Simulation summary

Q: What does r2SCAN+rVV10 with PBEsol's Born charges and ε∞ give for defective rutile TiO2 with 4 Ti substituted by V and 1 additional Ti atom removed in a cell of 12 formula units (lowest arrangement found, stress-free, space group P1, the ideal rutile cell's axes a ≤ b, single domain at 0 K and fixed strain) (remark: this method missed its lab check; another form of the cell is lower in this method; the cell is polar, so this may be a frozen ferroelectric's response; undoped rutile TiO2 comes out much too soft)?
A: The avg. static dielectric constant κ is 135, the static dielectric constant along a is 129, the zero-frequency dielectric constant for E ∥ b is 148 and the zero-frequency relative permittivity for E ∥ c is 128.

Q: What does r2SCAN+rVV10 with PBEsol's Born charges and ε∞ give for a (110) superlattice of rock-salt MgO and ZnO (1 and 1 cation planes in turn, stress-free, space group P4/mmm, pseudocubic axes a ≤ b, single domain at 0 K and fixed strain) (remark: not checked against measurements; r2SCAN+rVV10 misses the rise in permittivity seen in real (Be,Mg)O films)?
A: The avg. static dielectric constant κ is 14.7, the out-of-plane static relative permittivity is 14.8, the static dielectric constant along a is 14.8, the zero-frequency dielectric constant for E ∥ b is 14.8 and the zero-frequency relative permittivity for E ∥ c is 14.4.

Task: estimate the LDA result for Na-substituted perovskite KTaO3 (2 Na on K sites per 8 formula units) (one quasi-random cell, stress-free, space group P4/mmm, pseudocubic axes a ≤ b ≤ c, single domain at 0 K and fixed strain) (remark: the same calculation in r2SCAN+rVV10 missed its lab check; a very soft mode makes the permittivity uncertain along one axis; functionals disagree over twofold along one direction; the soft mode is very sensitive to the pseudopotentials).
Answer: avg. static dielectric constant κ 270, static dielectric constant along a 244, zero-frequency dielectric constant for E ∥ b 244 and zero-frequency relative permittivity for E ∥ c 321

Q: What does r2SCAN give for the polar Pca2₁ phase of HfO2 with 3.12 cat.% Ba and 3.12 cat.% W (stress-free, one quasi-random Hf30BaWO64 cell)?
A: The mean static dielectric constant at fixed strain is 24.2, the static dielectric constant for E ∥ a (long axis), clamped cell is 20.8, the clamped static relative permittivity along b is 26.9 and the static dielectric constant along the polar c axis at fixed strain is 24.9.

Task: estimate the LDA result for P42/nmc-phase ZrO2 whose cation sites are 6.25% La and whose anion sites are 3.12% Cl (stress-free, one quasi-random Zr30La2O62Cl2 cell) (remark: the same calculation in r2SCAN+rVV10 missed its lab check; the tetragonal cell is distorted, and is tetragonal only on average).
Answer: mean static dielectric constant at fixed strain 31.7, smallest principal static relative permittivity, strain-clamped 24.6, intermediate principal low-frequency dielectric constant at constant strain, ionic plus electronic 30.4 and largest principal static εr at constant strain 40.1

Task: estimate the LDA result for tetragonal P42/nmc Hf0.5Zr0.5O2 with Sn substituting 6.25% of the cations (clamped to the polar phase's (111) plane at -2% biaxial strain, in its own lowest orientation, one quasi-random Hf15Zr15Sn2O64 cell) (remark: the same calculation in r2SCAN+rVV10 missed its lab check; the tetragonal cell is distorted, and is tetragonal only on average).
Answer: mean static dielectric constant at fixed strain 35.7, static ε^S33 in the film frame, fourfold axis at ~55° to the film normal 41.4, smallest principal static relative permittivity, strain-clamped 17.5, intermediate principal low-frequency dielectric constant at constant strain, ionic plus electronic 31.1 and largest principal static εr at constant strain 58.5

Q: What does LDA give for P42/nmc-phase ZrO2 whose cation sites are 3.12% Sc and whose anion sites are 1.56% H (stress-free, one quasi-random Zr31ScO63H cell) (remark: the same calculation in r2SCAN+rVV10 missed its lab check)?
A: The mean static dielectric constant at fixed strain is 39.3, the smallest principal static relative permittivity, strain-clamped is 20.5, the intermediate principal low-frequency dielectric constant at constant strain, ionic plus electronic is 47.6 and the largest principal static εr at constant strain is 49.8.

Q: What does r2SCAN give for ZrO2:Y,Mo (6.25 and 3.12 cat%, respectively) in the monoclinic P21/c phase (stress-free, one quasi-random Zr29Y2MoO64 cell)?
A: The mean static dielectric constant at fixed strain is 20.9, the smallest principal static relative permittivity, strain-clamped is 16.8, the intermediate principal low-frequency dielectric constant at constant strain, ionic plus electronic is 21.9 and the largest principal static εr at constant strain is 24.0.